Q: What does r2SCAN give for a defect pair of a Cu atom occupying a Ga lattice site and interstitial H (Cu(Ga)–H(i)) in gallium arsenide (GaAs) (charge -1, C3v symmetry, atom: the defect's H, with 1 As and 1 Cu as neighbours)?
A: The angle at the hydrogen atom between its bonds to As and Cu is 179 deg.

Task: estimate the HSE06 result for N_O + H near the interface of amorphous Al2O3 on amorphous InGa3Zn2O8 (in the amorphous InGa3Zn2O8, 0.2 Å away from interface 1) (remark: one site in one model; includes a wider rearrangement of the stack; the passivant doesn't stay bonded at the defect; not checked against measurements).
Answer: E_b(H) at constant q = +2 (vs. free H atom, E_b > 0 means bound) 3.16 eV

Task: estimate the DD-r2SCAN result for a defect pair of a C atom occupying a Si lattice site and a C atom occupying a Si lattice site (CSi–CSi) in α-quartz silica (space group P3_221, No. 154) (ground-state structure at each charge state q) (remark: the supercell may bias an open shell's anisotropy; not checked against measurements).
Answer: slope of defect formation energy vs. (001) biaxial tensile strain, charge state +1, Fermi level at VBM 134 meV/%, lowest slope of formation energy vs. tensile strain among defect orientations, uniaxial stress along [100], charge +1, Fermi level at the valence band maximum 18 meV/% and strain coefficient of the formation energy (tension positive) for uniaxial loading along [100] with free lateral relaxation, most positive over orientations, charge +1, Fermi level at E_V 90 meV/%

Task: estimate the HSEsol result for a Mg atom occupying a B lattice site (MgB) in c-boron nitride (ground-state structure at each charge state q) (remark: not checked against measurements).
Answer: relaxation volume in charge state 0 9.7 Å^3, rate of change of formation energy with (001) in-plane biaxial tensile strain at charge 0 -387 meV/%, strain derivative of the defect formation energy for uniaxial stress along [110] (tensile strain positive), charge state 0, minimum over defect orientations -214 meV/% and highest slope of formation energy vs. tensile strain among defect orientations, uniaxial stress along [110], charge 0 -179 meV/%

Q: What does r2SCAN give for anatase TiO2 (I41/amd) with a 6.25% Sn fraction on the Ti sublattice (1.8×10²¹ cm⁻³) (periodically doped with neutral impurities, r2SCAN cell parameters from before doping, excluding SOC) (remark: not checked against measurements)?
A: The ratio of free-carrier concentration in the host bands to dopant concentration is 0.00.

Q: What does r2SCAN+rVV10 give for tungsten disulfide (WS2) (space group P6_3/mmc, No. 194) (2H, tensile loading ∥ [2-1-10], uniaxial stress state) (remark: the structure may change to another form before the highest stress)?
A: The deformation energy ΔE at 15.3% strain in tension is 207.5 meV atom⁻¹, the deformation energy ΔE at 15.6% strain in tension is 214.1 meV atom⁻¹, the deformation energy ΔE at 15.9% strain in tension is 220.6 meV atom⁻¹, the deformation energy ΔE at 16.2% strain in tension is 226.7 meV atom⁻¹, the deformation energy ΔE at 16.6% strain in tension is 233.4 meV atom⁻¹ and the deformation energy ΔE at 16.9% strain in tension is 240.0 meV atom⁻¹.

Q: What does harmonic transition-state theory on r2SCAN+rVV10//rev-vdW-DF2 give for the dissociation of adsorbed CHC into adsorbed CH and adsorbed carbon on the Mo/Si-terminated tetragonal MoSi2(110) surface (remark: the same calculation in rev-vdW-DF2 missed its lab check on barriers)?
A: The log₁₀ of the forward rate constant k_f (s⁻¹) at 200 °C is 1.6, the log₁₀ of the forward rate constant k_f (s⁻¹) at 300 °C is 3.6, the log₁₀ of the forward rate constant k_f (s⁻¹) at 400 °C is 5.0 and the log₁₀(k_−1/s⁻¹), reverse step, per site with θ = 1 for each reacting adsorbate, T = 300 °C is -7.0.

Task: estimate the LC-ωPBE-D3(BJ)/SMD//B3LYP-D4 result for Si-Si bond cleavage in SiHF2-SiH3 (a cluster model of silicon) by NH2O⁻ in aqueous solution (3 additional explicit H₂O, etchant at 1 mol L⁻¹, associative reaction path) (remark: this method missed its lab check; in ωB97M-V/SMD it lies below a neighboring minimum, so is no barrier from that side).
Answer: ΔG of TS2 vs. separated reactants (Si–O formation, 25 °C) -14.5 kJ/mol and G(TS3, H transfer) − G(isolated reactants) at 25 °C -14.9 kJ/mol